Task: estimate the r2SCAN molecular dynamics result for the recoil ejection of HfCl(OH2) from the surface of amorphous HfO2 with 6.7 OH per nm², then modified (added HCl: 3.3 per nm²) (kick along the outward normal to the group fragment of 1 Hf, 1 Cl, 1 O and 2 H as a whole, which has 5 Hf-O bonds to the surface and whose Hf lies 2.37 Å below the highest atom, 1.19 nm² cell at 0 K, one trajectory after a recoil of 11.6 eV, the departing fragment being the kicked atoms with any ligands that hung on them, less any that have broken away) (remark: may be off, as the trajectory didn't conserve energy well; a learned potential made the glass).
Answer: rise of the departing fragment (at 283.3 fs) 3.51 Å, rise of the departing fragment (at 380.8 fs) 4.01 Å and rise of the departing fragment (at 430.3 fs) 4.60 Å